- Na2KBiF6 (space group Fm-3m): PBE hole mass (harmonic mean over directions) 2.018 m_e
- InAlBi2 (space group P-4m2): PBE volume 36.6 Å³/atom
- CuInCl4 (space group R-3m): PBEsol formation energy -0.69 eV/atom
- Sc3Ga2AlN6 (space group P3m1): PBE calculated band gap 2.55 eV
- Hf2ZrNiSi4 (space group Pm): PBEsol calculated band gap 0.00 eV
- FeS (space group Fm-3m): PBEsol (remark: not the ground state) magnetic moment 1.31 μB/atom
- SnCdTe2 (space group P-6m2): rev-vdW-DF2 density of states within about 0.2 eV of the Fermi level 0.270 states/eV per atom
- Ti7C3N4 (space group R3m), -0.75% (11-20) biaxial strain: r2SCAN volume 9.7 Å³/atom
- NbFe3 (space group Fm-3m): r2SCAN magnetic moment 1.48 μB/atom
- γ'-MoC (space group P63/mmc), fixed MoN cell: r2SCAN density of states within about 0.2 eV of the Fermi level 0.310 states/eV per atom
- NiSi2 (space group Fm-3m), +1.2% uniaxial strain along [001]: GFN1-xTB (tight binding) energy relative to the unstrained cell -0.237 meV/atom, uniaxial stress, positive in tension -0.256 GPa
- TaMoIrCo5 (space group Amm2), (001) biaxial strain, ε∥ = +3%, ε⊥ = 0: PBE calculated band gap 0.00 eV
- In6Ga2Te7S (space group Amm2), +2% uniaxial deformation along [100], cell otherwise fixed: PBE energy relative to the unstrained cell 2.073 meV/atom, uniaxial stress, positive in tension 1.082 GPa
- CoNi3Al4 (space group R-3m), +1.5% (0001) biaxial strain: PBEsol volume 11.9 Å³/atom
- Bi3SbSeTe5 (space group Pm), -1.6% axial strain in the [100] direction: GFN1-xTB (tight binding) volume 29.2 Å³/atom
- SiO2 (space group Pccn), (100) biaxial strain, ε∥ = +3%, ε⊥ = 0: optB88-vdW electron effective mass 0.54 m_e [measured: SiO2 (amorphous): electron mass 0.5 m_e (film, tunnelling effective mass, thermally grown thin oxide, Fowler-Nordheim tunnelling)]
- LaSiGeNbO8 (space group I-4m2): LDA formation energy -2.85 eV/atom
- Pb2ZrTiO6 (space group P4mm), -2% axial strain in the [001] direction: PBE mean transverse strain 0.482 %
- cubic SrF2 (space group Fm-3m): LDA (remark: without LO-TO splitting) highest zone-center phonon 303 cm-1 [measured: highest zone-centre phonon 383 cm⁻¹ (fluorite, 300 K)]
- ordered MoS1.5Se0.5, 2D slab: LDA (remark: doubtful) ionization potential 5.79 eV
- AgBiSbI (space group R3m): MACE-MPA-0+D3(BJ) (machine-learned potential) formation energy -0.20 eV/atom
- Ir5Sn7 (space group I4mm), +3% axial strain in the [001] direction: MACE-MPA-0 (machine-learned potential) energy relative to the unstrained cell 8.274 meV/atom, uniaxial stress, positive in tension 4.380 GPa
- CdPbO2 (space group P4mm): rVV10 density 7.867 g/cm³, mean distance to the nearest neighbour 2.311 Å, lattice constant a 4.291 Å, lattice constant c 12.09 Å, mean distance from the Pb site to its 4 nearest neighbours 2.418 Å
- ordered AlP0.75As0.25 (space group Amm2): r2SCAN longitudinal speed of sound in a polycrystal 7.518 km/s, transverse speed of sound in a polycrystal 4.291 km/s, elastic Debye temperature 513.7 K